Q: What does r²SCAN+rVV10 give for Si(111)-H surface (one H on each top Si atom) at an adsorbed HF coverage of 5.2 per nm² (1.15 nm² slab cell) (remark: a rebuilt layer, which a real surface needn't reach; from a provisional projection)?
A: The initial-state average ICOHP of the back bonds to Si left unbroken, for surface Si that gains 1 added H neighbors is -5.54 eV and the average back-bond ICOHP to Si after surface modification (unbroken bonds, surface Si with 1 added H) is -5.60 eV.

Q: What does r²SCAN+rVV10 give for a rearranged configuration of a-Si3N4 with surface NH2 and NH after HF adsorption at 5.2 molecules/nm² (1.16 nm² slab cell) (remark: a rebuilt layer, which a real surface needn't reach; from a provisional projection; one patch of a glass that a learned potential made)?
A: The average ICOHP of the intact N–Si back bonds before surface modification (lifted surface N bonded to 2 added H) is -7.25 eV and the mean post-modification ICOHP of the unbroken back bonds to silicon for a lifted surface nitrogen atom bonded to 2 of the added hydrogen atoms is -8.74 eV.

Q: What does r²SCAN+rVV10 give for a rearranged form of bare C54-TiSi2(001), after adsorbing 11.5 Cl per nm² (1.57 nm² slab cell) (remark: a rebuilt layer, which a real surface needn't reach; from a provisional projection)?
A: The average ICOHP of the intact Ti–Si back bonds before surface modification (lifted surface Ti bonded to 5 added Cl) is -2.27 eV and the mean post-modification ICOHP of the unbroken back bonds to silicon for a lifted surface titanium atom bonded to 5 of the added chlorine atoms is -2.64 eV.

Task: estimate the r²SCAN+rVV10 result for the (010) face of orthorhombic NiSi (Pnma, b shortest), initially bare, with iodine adsorbed at an areal density of 7.1 atoms nm⁻² (1.13 nm² slab cell) (remark: a rebuilt layer, which a real surface needn't reach; from a provisional projection; the starting surface has a lower form).
Answer: initial-state average ICOHP of the back bonds to Si left unbroken, for surface Ni that gains 1 added I neighbors -2.15 eV and avg. ICOHP (Ni–Si back bonds, intact), after modification, surface Ni bound to 1 added I -2.12 eV